[optB88-vdW] W4SeTe7 (Pm), neutral vacant W site (VW) (site 1 of 4), relative to the pure elements, supercell of 24 atoms (remark: doubtful: it includes the strain energy of another functional's geometry): formation energy E_f = 2.39 eV
[PET-OMat-S (machine-learned potential)] In5Al3N8 (Cm), neutral vacant N site (VN) (site 6 of 8), relative to the pure elements, supercell of 32 atoms: formation energy E_f = 2.49 eV